First-principles data

Q: What does rev-vdW-DF2//r2SCAN+rVV10 give for the removal of one surface atom as SiI4(g) on silicon (111) surface, initially bare with a (2×2) adatom and rest-atom structure, with 5.2 × 10¹⁴ I atoms/cm² adsorbed (1.53 nm² slab cell) (remark: not checked against measurements; a rebuilt layer, which a real surface needn't reach; an upper bound)?
A: The ΔE_removal at the most favorable site found, with any ligands drawn from the surface is 6.68 eV.